First-principles data

The (001) surface of galena (lead monosulfide) (space group Fm-3m) (5.9 Å film) was studied in HSEsol, where its ionization potential (IP) equals 4.9 eV. Experimentally, PbS (Fm-3m) has an ionisation energy of 5 eV (photoemission threshold).
HfRh3 (space group Pm-3m) was studied in DFT-PBE, where its cell parameter a equals 3.940 Å. When it is measured, a = 3.916 Å (Cu3Au type).